First-principles data

Calculations on HfMnGe (11-21) in P-62m, hexagonal with r2SCAN yield a γ_surf of 1.79 J/m².
With r2SCAN, we obtain for Ti₄GeN₃ (10-10) in P6₃/mmc, hexagonal a γ_surf of 1.76 J/m².
Calculations on CaMnGeO₄ (121) in Pnma, orthorhombic with r2SCAN+U yield a γ_surf of 1.10 J/m².
Calculations on the (100) surface of C8N2F4 in P212121 with r2SCAN+rVV10 yield a γ_surf of 0.17 J/m².